Calculated properties

At the rev-vdW-DF2//r2SCAN+rVV10 level, amorphous Al2O3 with 7.2 F per nm², with adsorbed XeF2 (coverage 0.90 per nm², reacted: split into Xe (unbound) and 2 × F (on Al), 2 Xe-F bonds opened) (remark: not checked against measurements; one small patch, and a learned potential made the glass; the surface is metastable, as it has a lower form; other products may be lower) shows a reactive adsorption energy relative to the gas-phase molecule (negative = exothermic) of -2.72 eV.